First-principles data

r2SCAN+SOC predicts that CaRuB (P4/nmm) has a computed band gap of 0.00 eV. HSE06+D3(BJ) predicts that a two-dimensional crystal of trigonal PtPdTe3S (P3m1, trigonal) (layer count 1) has a computed band gap of 0.00 eV. DFT-HSE06 predicts that the tetragonal MnFe2Pt(100) surface (I4/mmm, tetragonal) (film 5.4 angstroms in thickness) (remark: not the ground state) has a computed band gap of 0.00 eV. r2SCAN+SOC predicts that orthorhombic Ba5Ca (Amm2, orthorhombic) has a computed band gap of 0.00 eV. HISS predicts that the tetragonal V5GaAl2(100) surface (I4/mmm, tetragonal) (film 9.1 angstroms in thickness) has a computed band gap of 0.00 eV. DFT-HSE06 predicts that the (110) surface of Sc2O (I41/amd) (10.8 Å film) has a computed band gap of 0.00 eV. HSE12s predicts that hexagonal SrCuZn (P-62m, hexagonal) has a computed band gap of 0.00 eV. DFT-r2SCAN predicts that the rhombohedral Hf2ZnC(11-20) surface (R-3m, rhombohedral) (film 4.9 angstroms in thickness) has a computed band gap of 0.00 eV. DFT (LDA) predicts that orthorhombic Cu2SiSe3 (Cmc21, orthorhombic) has a computed band gap of 0.64 eV. HSE03 gives the rhombohedral ordered In0.2Ga0.2Al0.6P(11-20) surface (R3m, rhombohedral) (film 5.9 angstroms in thickness) a computed band gap of 1.04 eV. HSEsol+SOC gives CuLi4 (I4/m) a computed band gap of 0.00 eV. DFT-HSE06 gives the hexagonal MgYAl(10-10) surface (P63/mmc, hexagonal) (film 13.1 angstroms in thickness) a computed band gap of 0.00 eV.